Simulation summary

Q: What does HISS give for Rh_i in 4H-SiC (space group P6_3mc, No. 186) (M_tot = 0 μ_B at q = +3, M_tot = 1 μ_B at q = +2) (remark: such values missed their lab check)?
A: The emission linewidth at 0 K for electron capture by the +3 charge state is 0.38 eV.

Task: estimate the DFT-HSE06 result for Fe_Hf in m-HfO2 (M_tot = 5 μ_B at q = +1, M_tot = 4 μ_B at q = 0) (remark: the spin is unsure; such energies were too low in their lab check).
Answer: vertical emission energy for radiative electron capture at charge state +1 3.79 eV

Q: What does harmonic transition-state theory on rev-vdW-DF2 give for the loss of one H atom from adsorbed AlH2I to the Cu(111) surface, leaving AlHI* and H* (remark: this method missed its lab check on barriers)?
A: The log10 k_f(200 °C) in s⁻¹ is 12.6, the log10 k_f(300 °C) in s⁻¹ is 12.7, the log10 k_f(400 °C) in s⁻¹ is 12.8 and the log10 of the fraction of gas-phase collisions with the surface that lead to reaction at 300 °C is 0.0.

Q: What does DD-RSH-CAM give for Ru_i in BN (space group F-43m, No. 216) (remark: a lower state may be missing; not converged with the cell's size; less sure for a partly filled d or f shell; this method missed its lab check)?
A: The acceptor level (0/−) above E_v is 5.26 eV, the acceptor level (0/−) below E_c is 1.29 eV, the double acceptor level (−/2−) above E_v is 5.86 eV and the double acceptor level (−/2−) below E_c is 0.68 eV.

Q: What does harmonic transition-state theory on rev-vdW-DF2 give for HCOOH* + Cl* → HCOO* + HCl* on Ru(0001) (remark: this method missed its lab check on barriers)?
A: The log10 of the forward rate constant in s⁻¹ at 200 °C, per site at unit coverages is 3.0, the log10 of the forward rate constant in s⁻¹ at 300 °C, per site at unit coverages is 4.7, the log10 of the forward rate constant in s⁻¹ at 400 °C, per site at unit coverages is 5.8 and the log10(k_rev/s⁻¹) at 300 °C, per site at unit coverages is 11.2.

Q: What does ωB97M-V//ωB97X-D3(BJ) give for the gas-phase dissociative ionization e⁻ + HfCpH3 → HfCpH2 + H⁺ + 2 e⁻ (remark: not checked against measurements)?
A: The thermodynamic energy threshold E_thr at 0 K is 16.83 eV.

Task: estimate the r²SCAN with semicore states result for an In atom (bonded to 5 O at 2.05 to 2.45 Å) in amorphous 3:1:2 indium-gallium-zinc oxide (no defects, quench #7) (remark: such values missed their lab check, which had only other elements; a learned potential made the glass).
Answer: ¹¹⁵In C_Q -341 MHz

Q: What does r²SCAN+rVV10 give for the reaction [C2H2N3]* + MoCl5 → Cl* + [C2H2N3]MoCl4* at a full inhibitor layer of 1,2,4-triazole (bound by triazole → C2H2N3* + ½ H2; 5.6 per nm²) on bare TiN(100) (1.78 nm² cell) (remark: not checked against measurements; from a constrained structure, not a true saddle)?
A: The TS energy relative to separated reactants is 3.33 eV and the activation barrier from the adsorbed state is 4.65 eV.

Q: What does r²SCAN on r²SCAN+rVV10 geometries give for a surface O atom (bonded to H, and to Si of the adsorbate; 1.7 Å above the adsorbate-free surface's top heavy atom) beside reacted SiH3(NiPr2) (split into C6H14NSi (on Ir and O), 2 × H (on Ir) and OH (with O from the slab, with no bond to the surface)) on (2×2) phase of fcc-site O on Ir(111) at 1/4 ML coverage (at a coverage of 0.98/nm²) (remark: other products may be lower)?
A: The ground-state Bader charge of O is -1.45 e and the final-state partial charge on O from Bader analysis, including the charge of the core hole is -0.93 e.

Q: What does DFT-HSE06 give for polar orthorhombic (Pca21) ZrO2 with Sc on 9.38% of the cation sites and V on 9.38% of the cation sites (stress-free, one quasi-random Zr26Sc3V3O64 cell) (remark: not checked against measurements)?
A: The unit-cell dimension a is 5.305 Å, the lattice constant b is 5.023 Å and the unit-cell parameter c is 5.072 Å.

Q: What does PBE0-D3(BJ) give for the gas-phase reaction HfEtCl3 → HfHCl3 + C2H4?
A: The absolute wavenumber of the transition state's imaginary normal mode is 171 cm⁻¹, the d(C-H) of the breaking bond in the transition state is 1.856 Å, the d(Hf-C) of the breaking bond in the transition state is 2.519 Å and the length of the incipient Hf-H bond at the first-order saddle point is 1.841 Å.

Task: estimate the DFT-HSE06 result for a Si dangling bond (backed by two N and one O) with added Cl near the interface of SiO2 on Si3N4 (at a depth of 0.7 Å in amorphous Si3N4 from interface 2) (remark: one site in one model; the site was built around H, so may be tight; a lower structure may be missing; not checked against measurements).
Answer: energy change on passivation, atoms exchanged with Cl2 molecules, Fermi level at midgap of amorphous Si3N4 (negative if exothermic) -2.76 eV and reaction energy for passivating the defect with HCl and liberating 1/2 H2, Fermi level at the middle of the amorphous Si3N4 band gap (exothermic negative) -1.78 eV